## Cu10Zn2Sb4S13 (space group I-42m)
hybrid DFT (HSE06) results
computed Eg^dir: 1.69 eV
computed band gap including spin-orbit coupling: 1.50 eV
computed min. direct gap (incl. SOC): 1.66 eV

## FeTi6Si2 (space group P-62m)
DFT (r2SCAN) results
elastic constant C11: 264 GPa
elastic constant C12: 88.9 GPa
elastic constant C13: 101 GPa
elastic constant C33: 208 GPa
elastic constant C44: 102 GPa

## Hf4ZrC4 (space group I4/m)
DFT (r2SCAN) results
ρλ along the worst axis: 24.2 ×10⁻¹⁶ Ω m²

## Pb3SrBr8 (space group R-3m)
r2SCAN+rVV10 results
NN Pb–Br separation: 3.04 angstrom
NN Sr–Br separation: 3.05 angstrom

## BaNiPtIn2 (space group P4/nmm)
DFT (r2SCAN) results
electric field gradient Vzz at Ba: 2.49 ×10²¹ V/m²
(Vxx − Vyy)/Vzz at the Ba site: 0.00
Ba quadrupolar coupling constant CQ (absolute value): 14.2 MHz
maximum barium nuclear quadrupole resonance (NQR) frequency: 7.10 MHz
electric field gradient Vzz at Ni: 1.76 ×10²¹ V/m²
(Vxx − Vyy)/Vzz at the Ni site: 0.00

## Sn5RhBa (space group P4/mmm)
DFT (r2SCAN) results
Ba 5p PDOS per atom integrated over occupied states: 5.9
centroid of the occupied Ba 5p PDOS (EF = 0): -13.70 eV
Rh 4d PDOS per atom integrated over occupied states: 8.5
centroid of the occupied Rh 4d PDOS (EF = 0): -2.70 eV
Sn 5s PDOS per atom integrated over occupied states: 1.6
centroid of the occupied Sn 5s PDOS (EF = 0): -7.08 eV

## MoFeBa2O6 (space group Immm)
r2SCAN+U results
electron band mass: 1.40 m_e

## Ag4Rb3Br9 (space group R-3m)
r2SCAN+rVV10 results
wavelength of the dip in R(λ): 640 nm
reflectivity at the dip wavelength: 2 %

## ordered Sr0.25Ca0.75Pd (space group P4/mmm)
DFT (r2SCAN) results
remark: metallic, and in good metals electrons carry most of the heat
K/μ: 2.70
longitudinal speed of sound: 3.82 km/s
shear wave velocity: 1.90 km/s
average sound speed v_avg: 2.13 km/s
Debye temperature TD: 225 K
κ_min: 0.53 W m⁻¹ K⁻¹

## AlNb2TaB8 (space group P6/mmm)
DFT (r2SCAN) results
Ta 5d PDOS per atom integrated over occupied states: 3.9
centroid of the occupied Ta 5d PDOS (EF = 0): -5.06 eV
Nb 4d PDOS per atom integrated over occupied states: 4.1
centroid of the occupied Nb 4d PDOS (EF = 0): -4.19 eV
Al 3p PDOS per atom integrated over occupied states: 1.4
centroid of the occupied Al 3p PDOS (EF = 0): -8.72 eV

## RuYLa2Ca (space group P4/mmm)
DFT (r2SCAN) results
electric field gradient Vzz at Ca: 0.18 ×10²¹ V/m²
(Vxx − Vyy)/Vzz at the Ca site: 0.00
Ca quadrupolar coupling constant CQ (absolute value): 0.175 MHz
maximum calcium nuclear quadrupole resonance (NQR) frequency: 0.038 MHz
electric field gradient Vzz at La: -3.50 ×10²¹ V/m²
(Vxx − Vyy)/Vzz at the La site: 0.75

## Ti3Ir (space group Fm-3m)
DFT (r2SCAN) results
unscreened free-electron (Drude) plasma energy: 2.80 eV
lowest volume plasmon energy Ep: 13.43 eV
total solar absorptance of an opaque surface: 42 %
visible transmittance T_vis at a film thickness of 10 nm: 18 %
average interband ε₂ between 800 and 2500 nm: 43